{"formula": "Ga4 Y3 Zn2", "sg": "C2/m, monoclinic", "case": "Cd_Ga center (next to 2 Ga and 1 Zn), 1 in every 12 substituted", "xc": "SevenNet-0 (machine-learned potential)", "substitution energy E_sub [eV]": 0.55}
{"formula": "Heusler TaCo2Al", "case": "Sb_Ta center, 1 in every 8 substituted", "xc": "r2SCAN meta-GGA", "substitution energy E_sub [eV]": 1.99}
{"formula": "O9 Pb2 Sr1 Ti3", "sg": "Pm, monoclinic", "case": "Zr_Ti center (site 2 of 3), 1 in every 6 substituted", "xc": "PET-OMAD-S (machine-learned potential)", "substitution energy E_sub [eV]": -0.62}
{"formula": "4H-SiC", "case": "Nb_Si center (site 1 of 2), 1 in every 16 substituted", "xc": "HSE06 hybrid DFT", "substitution energy E_sub [eV]": 3.63}
{"formula": "Cu1 Hf1 S3 Tl1", "sg": "Cmcm, orthorhombic", "case": "Zr_Hf center, 1 in every 6 substituted", "xc": "r2SCAN meta-GGA", "substitution energy E_sub [eV]": -0.10}
{"formula": "L12 TiCo3", "sg": "Pm-3m, cubic", "case": "Rh_Co center, 1 in every 24 substituted", "xc": "SevenNet-0 (machine-learned potential)", "substitution energy E_sub [eV]": -0.44}
{"formula": "Cu1 Ir7", "sg": "Fm-3m, cubic", "case": "Li_Cu center, 1 in every 4 substituted", "xc": "HSE06 hybrid DFT", "substitution energy E_sub [eV]": -1.34}
{"formula": "As3 Bi1 Ga4", "sg": "P-43m, cubic", "case": "Sb_Bi center, 1 in every 4 substituted", "xc": "HSE06 hybrid DFT", "remark": "doubtful: it includes the strain energy of another functional's geometry", "substitution energy E_sub [eV]": -0.64}